Q: What does DFT-r2SCAN give for FeAlGe2 (space group P4/nmm)?
A: The density is 5.85 g/cm³, the energy above competing phases is 222 meV/atom, the cohesive energy is 3.90 eV/atom and the states at Fermi level is 0.28 per eV per atom.

Task: estimate the r2SCAN+rVV10 result for BaWC2 (space group P2_1/c).
Answer: density 8.35 g/cm³, energy above competing phases 68 meV/atom, cohesive energy 6.61 eV/atom and states at Fermi level 0.14 per eV per atom

Task: estimate the DFT-r2SCAN result for Pa2Se3 (space group Pnma).
Answer: density 9.27 g/cm³, energy above competing phases -24 meV/atom, cohesive energy 5.66 eV/atom and states at Fermi level 0.43 per eV per atom

Task: estimate the DFT-r2SCAN result for MnCo2Al8 (space group Cmmm).
Answer: density 3.60 g/cm³, energy above competing phases 176 meV/atom, cohesive energy 3.93 eV/atom and states at Fermi level 0.33 per eV per atom

Task: estimate the DFT-r2SCAN result for CaLa2PtO6 (space group P2_1/c) (no spin).
Answer: density 7.33 g/cm³ and cohesive energy 6.04 eV/atom

Q: What does DFT-r2SCAN give for Co7Pt6 (space group R-3m)?
A: The density is 15.48 g/cm³, the energy above competing phases is 40 meV/atom, the cohesive energy is 5.26 eV/atom and the states at Fermi level is 0.74 per eV per atom.

Q: What does DFT-r2SCAN give for Nb3C (space group C2/m)?
A: The density is 7.96 g/cm³, the energy above competing phases is 59 meV/atom, the cohesive energy is 7.11 eV/atom and the states at Fermi level is 0.62 per eV per atom.

Q: What does DFT-r2SCAN give for CoGe7 (space group Pmn2_1)?
A: The density is 5.65 g/cm³, the energy above competing phases is 50 meV/atom, the cohesive energy is 3.96 eV/atom and the states at Fermi level is 0.09 per eV per atom.